r²SCAN gives the (100) surface of GaAl4As4Sb [I-4m2] (4.1 Å film) a calculated minimum direct energy gap of 1.680 eV.